Q: What does DFT-HSE06 give for a (100)-oriented Ga$_{2}$Ge$_{2}$O$_{7}$ surface in P2$_{1}$/c, No. 14 (top layer O, then Ga, from the bulk band edges)?
A: The CBM depth below vacuum is 5.31 eV.

Task: estimate the r2SCAN+rVV10 result for a (100)-oriented C$_{4}$H$_{6}$HgN$_{8}$ surface in I4$_{1}$/a, No. 88 (top layer a half-occupied layer of N, then CH, from the bulk band edges).
Answer: CBM depth below vacuum 2.81 eV

Task: estimate the r2SCAN+U result for the (11-2) surface of KCrV2O7 in P2/c (ending in half a plane of O over half a plane of O and O, from the bulk band edges).
Answer: CBM depth below vacuum 4.96 eV

Task: estimate the DFT-HSE06 result for a (0001)-oriented BiRu$_{2}$O$_{6}$ surface in P$\bar{3}$1m, No. 162 (top layer a half-occupied layer of Bi, then 3 O, from the bulk band edges).
Answer: CBM depth below vacuum 3.79 eV

Task: estimate the DFT-r2SCAN result for a (311)-oriented B1 zinc(II) oxide surface (top layer a half-occupied layer of O, then Zn, from the bulk band edges).
Answer: CBM depth below vacuum 4.39 eV
As measured, ZnO (P63mc) has an electron affinity of 4.3 eV.

Task: estimate the DFT-HSE06 result for a (001)-oriented Dy$_{2}$Co(SO$_{4}$)$_{2}$(TeO$_{3}$)$_{2}$ surface in P$\bar{1}$, No. 2 (top layer Dy, then O, from the bulk band edges) (remark: 4f levels left out).
Answer: CBM depth below vacuum 2.80 eV

Task: estimate the DFT-HSE06 result for a (10$\bar{1}$1)-oriented Ba$_{3}$ZnO$_{4}$ surface in R$\bar{3}$c, No. 167 (top layer a half-occupied layer of BaZnO, then Ba, from the bulk band edges).
Answer: CBM depth below vacuum 0.54 eV

Q: What does DFT-HSE06 give for a (001)-oriented CsBiGeS$_{4}$ surface in P2$_{1}$/c, No. 14 (top layer Cs, then S, from the bulk band edges)?
A: The CBM depth below vacuum is 1.71 eV.

Q: What does DFT-r2SCAN give for a (100)-oriented tetragonal yttrium oxyfluoride surface in P4/nmm, No. 129 (top layer YOF, then YOF, from the bulk band edges)?
A: The CBM depth below vacuum is -0.26 eV.

Task: estimate the DFT-HSE06 result for a ($\bar{1}$11)-oriented CuP$_{10}$ surface in P$\bar{1}$, No. 2 (top layer P, then 2 Cu, from the bulk band edges).
Answer: CBM depth below vacuum 3.62 eV

Q: What does DFT-HSE06 give for the (1-11) surface of C3H9AsN6O4 in P-1 (ending in H over O, from the bulk band edges)?
A: The CBM depth below vacuum is 1.57 eV.

Q: What does DFT-r2SCAN give for a (0001)-oriented Ag$_{6}$VF$_{12}$ surface in R$\bar{3}$, No. 148 (top layer 3 F, then 3 F and 3 Ag, from the bulk band edges)?
A: The CBM depth below vacuum is 6.24 eV.